Formula	System	Method	Remark	Initial-state chemical shift of the As 3d binding energy with respect to the defect-free host, averaged over 2 atoms located 4.7 Å from the center of the defect [eV]
zincblende GaAs	$\mathrm{B_{Ga}}$-$\mathrm{O_{As}}$, charge state -1	r2SCAN	such values missed their lab check; one k-point can split like atoms by about 0.3 eV	-0.36